Task: estimate the LAK on r2SCAN geometries result for an O atom (bonded to 3 In at 2.03 to 2.24 Å) in amorphous In2O3 (defect-free, quenched sample 6) (remark: such values missed their lab check; a learned potential made the glass).
Answer: quadrupole coupling C_Q of ¹⁷O -4.77 MHz

Task: estimate the HSE06 on r2SCAN geometries result for an O atom (bonded to 3 Ga; 2.77 Å from the defect) (the lower in coupling of 2 such) at an O vacancy holding one H (charge +1; as H on metal; the missing O was bonded to 2 Ga and 1 Zn; nearest metals Ga at 2.0 Å, Ga at 2.0 Å, Zn at 2.6 Å, Ga at 3.1 Å and Ga at 3.3 Å) in amorphous Ga-Zn-O with Ga:Zn = 5:1 (remark: such values missed their lab check; a learned potential made the glass).
Answer: quadrupole coupling C_Q of ¹⁷O 5.62 MHz

Q: What does r2SCAN give for an O atom (bonded to 1 In and 2 Ga; 3.07 Å from the defect) at interstitial H (charge +1; as a hydroxyl; nearest metals Ga at 2.5 Å, Zn at 2.5 Å, Zn at 2.6 Å, In at 2.8 Å and Ga at 3.0 Å) in amorphous In-Ga-Zn-O (In:Ga:Zn = 1:2:1) (remark: such values missed their lab check; a learned potential made the glass)?
A: The quadrupole coupling C_Q of ¹⁷O is 6.88 MHz and the field-gradient asymmetry η is 0.04.

Q: What does r2SCAN with semicore states give for an O atom (bonded to 4 In at 2.08 to 2.59 Å) in amorphous In-Zn-O with In:Zn = 1:1 (non-defective cell, melt-quench realization 5) (remark: such values missed their lab check; a learned potential made the glass)?
A: The quadrupole coupling C_Q of ¹⁷O is 2.65 MHz.

Task: estimate the HSE06 on r2SCAN geometries result for an O atom (bonded to 4 In; 3.57 Å from the defect) at interstitial H (charge -1; as a hydroxyl; nearest metals Zn at 2.4 Å, In at 2.6 Å, In at 2.9 Å, In at 3.0 Å and In at 3.0 Å) in amorphous In-Zn-O with In:Zn = 5:1 (remark: such values missed their lab check; a learned potential made the glass; the structure isn't a minimum in HSE06; it may ionize in a larger cell; metals trap two of the electrons, and in HSE06 such forms are almost never as stable as charge +1; includes a lasting rearrangement of the glass).
Answer: quadrupole coupling C_Q of ¹⁷O -2.05 MHz

Task: estimate the LAK on r2SCAN geometries result for an O atom (neighbours Ga at 1.85 Å (which has 4 O), Ga at 1.88 Å (4 O), Zn at 1.96 Å (4 O); 3.54 Å from the defect) at an O vacancy (charge 0; the missing O was bonded to 1 Ga and 3 Zn; nearest metals Zn at 1.2 Å, Ga at 1.4 Å, Zn at 3.0 Å, Zn at 3.2 Å and Ga at 3.2 Å) in amorphous In-Ga-Zn-O (In:Ga:Zn = 1:3:2) (remark: such values missed their lab check; a learned potential made the glass; includes a lasting rearrangement of the glass).
Answer: quadrupole coupling C_Q of ¹⁷O 4.62 MHz and field-gradient asymmetry η 0.20

Q: What does r2SCAN give for an O atom (bonded to 1 Ga and 3 Zn; 2.91 Å from the defect) at interstitial H (charge -1; as H on metal; nearest metals Zn at 1.6 Å, Zn at 1.7 Å, Zn at 2.9 Å, Zn at 3.1 Å and Zn at 3.2 Å) in amorphous In-Ga-Zn-O (In:Ga:Zn = 1:3:6) (remark: such values missed their lab check; a learned potential made the glass; usually not the lowest form at this charge; includes a lasting rearrangement of the glass)?
A: The quadrupole coupling C_Q of ¹⁷O is 1.87 MHz and the field-gradient asymmetry η is 0.83.

Q: What does LAK on r2SCAN geometries give for an O atom (bonded to 2 In and 2 Zn; 2.88 Å from the defect) at an O vacancy (charge 0; the missing O was bonded to 3 In and 1 Zn; nearest metals In at 2.2 Å, In at 2.3 Å, Zn at 2.4 Å, Zn at 3.2 Å and Zn at 3.2 Å) in amorphous In-Ga-Zn-O (In:Ga:Zn = 2:1:3) (remark: such values missed their lab check; a learned potential made the glass; it may ionize in a larger cell; includes a lasting rearrangement of the glass)?
A: The quadrupole coupling C_Q of ¹⁷O is 3.56 MHz.

Q: What does LAK on r2SCAN geometries give for an O atom (bonded to 3 In and 1 Ga at 1.99 to 2.30 Å) in amorphous In-Ga-Zn oxide (In:Ga:Zn = 5:1:3) (defect-free, quenched sample 6) (remark: such values missed their lab check; a learned potential made the glass)?
A: The quadrupole coupling C_Q of ¹⁷O is -1.04 MHz.

Q: What does HSE06 on r2SCAN geometries give for an O atom (bonded to 1 In and 2 Ga; 2.33 Å from the defect) at interstitial H (charge +1; as a hydroxyl; nearest metals Ga at 2.3 Å, In at 2.4 Å, Ga at 2.5 Å, In at 2.7 Å and Ga at 2.8 Å) in amorphous In-Ga-O with In:Ga = 1:5 (remark: such values missed their lab check; a learned potential made the glass)?
A: The quadrupole coupling C_Q of ¹⁷O is 5.95 MHz.

Task: estimate the LAK on r2SCAN geometries result for an O atom (bonded to 2 In and 2 Zn at 2.08 to 2.20 Å) in amorphous In-Zn-O with In:Zn = 1:2 (non-defective cell, melt-quench realization 6) (remark: such values missed their lab check; a learned potential made the glass).
Answer: quadrupole coupling C_Q of ¹⁷O -2.58 MHz

Task: estimate the LAK on r2SCAN geometries result for an O atom (bonded to 1 In, 1 Ga and 2 Zn; 2.81 Å from the defect) at an O vacancy with one H 2.3 Å away (charge -1; as H on metal; the missing O was bonded to 2 In and 2 Zn; the metals nearest to the vacant site are Zn at 1.6 Å, In at 1.8 Å, Zn at 1.9 Å, In at 2.3 Å and Ga at 3.4 Å) in a-InGaZnO4 model prepared by cooling at 270 K/ps (remark: such values missed their lab check; a learned potential made the glass; it may ionize in a larger cell; metals trap two of the electrons, and in HSE06 such forms are almost never as stable as charge +1).
Answer: quadrupole coupling C_Q of ¹⁷O 3.55 MHz

Task: estimate the HSE06 on r2SCAN geometries result for an O atom (bonded to 1 In and 2 Ga; 3.56 Å from the defect) at interstitial H (charge +1; as a hydroxyl; nearest metals In at 2.5 Å, In at 2.6 Å, In at 2.7 Å, In at 2.7 Å and Ga at 3.2 Å) in amorphous In-Ga-O with In:Ga = 2:1 (remark: such values missed their lab check; a learned potential made the glass).
Answer: quadrupole coupling C_Q of ¹⁷O 5.41 MHz

Q: What does HSE06 on r2SCAN geometries give for an O atom (bonded to 2 Ga and 1 Zn; 3.89 Å from the defect) at an O vacancy with one H 2.6 Å away (charge -1; as H on metal; the missing O was bonded to 3 Ga; the metals nearest to the vacant site are Ga at 1.4 Å, Ga at 1.6 Å, Ga at 2.2 Å, Ga at 3.4 Å and Zn at 3.4 Å) in amorphous Ga-Zn-O with Ga:Zn = 2:1 (remark: such values missed their lab check; a learned potential made the glass; metals trap two of the electrons)?
A: The quadrupole coupling C_Q of ¹⁷O is 6.22 MHz.

Q: What does r2SCAN with semicore states give for an O atom (bonded to 2 In and 1 Ga at 1.83 to 2.22 Å) in amorphous In-Ga oxide (In:Ga = 1:2) (defect-free, quenched sample 3) (remark: such values missed their lab check; a learned potential made the glass)?
A: The quadrupole coupling C_Q of ¹⁷O is 5.42 MHz.

Q: What does LAK on r2SCAN geometries give for an O atom (bonded to 1 In, 1 Ga and 1 Zn; 3.29 Å from the defect) at an O vacancy holding two H (charge +2; as one H on metal and a hydroxyl; the missing O was bonded to 3 In and 1 Zn; nearest metals In at 2.1 Å, In at 2.3 Å, Zn at 2.3 Å, In at 2.6 Å and Ga at 3.3 Å) in amorphous In-Ga-Zn-O (In:Ga:Zn = 4:1:1) (remark: such values missed their lab check; a learned potential made the glass)?
A: The quadrupole coupling C_Q of ¹⁷O is 5.48 MHz.